According to r2SCAN+U, LaWO4 (lanthanum tungsten oxide) (P2/c, #13) has a D_calc of 7.80 g/cm3 and an energy relative to competing phases of 48 meV per atom.

At the r²SCAN level, Al4SnO7 (aluminum tin oxide) (Pmn21, #31) shows a D_calc of 3.46 g/cm3, an energy relative to competing phases of 110 meV per atom and a cohesive energy (E_coh) of 6.01 eV/atom.